Calculated properties

Formula	Case	Theory	Remark	Result
beta-trisilicon tetranitride	N self-interstitial, charge 0, spin 1/2, about Cs symmetry, nucleus: N with 1 N at 1.31 Å and 2 Si at 1.70 to 1.75 Å, part of the defect, 1.31 Å from the atom with the most spin	PBEsol on HSE06 geometries	the sign means little, as η is near 1	quadrupole coupling eQVzz/h of ¹⁴N 2.70 MHz
GaN (gallium mononitride)	substitutional B on the Ga site, charge +1, spin 1/2, about C3v symmetry, nucleus: N with 4 Ga at 1.94 to 1.95 Å, 2.98 Å from the atom with the most spin, mean of 3 alike	r²SCAN on HSE06 geometries	-	quadrupole coupling eQVzz/h of ¹⁴N 0.23 MHz; net spin on the atom (in its Voronoi cell) 0.049 electrons